DFT results

LaPt₃Al₂ [P6/mmm, #191], neutral platinum monovacancy
functional: r2SCAN with the RPA's correction
formation energy of a neutral Pt vacancy including the random phase approximation correction: 2.67 eV

MoPt2 [Immm], neutral Pt vacancy
functional: r2SCAN with the RPA's correction
formation energy of a neutral Pt vacancy including the random phase approximation correction: 2.60 eV

SrPd₂Pt₃ [P6/mmm, #191], neutral platinum monovacancy
functional: r2SCAN with the RPA's correction
formation energy of a neutral Pt vacancy including the random phase approximation correction: 2.05 eV

CaCu5-type SrPt₅, neutral platinum monovacancy
functional: r2SCAN with the RPA's correction
formation energy of a neutral Pt vacancy including the random phase approximation correction: 1.19 eV

AuCu3-type NdPt₃, neutral platinum monovacancy
functional: r2SCAN with the RPA's correction
formation energy of a neutral Pt vacancy including the random phase approximation correction: 1.77 eV

TmPt₇ [Fm3̄m, #225], neutral platinum monovacancy
functional: r2SCAN with the RPA's correction
formation energy of a neutral Pt vacancy including the random phase approximation correction: 1.25 eV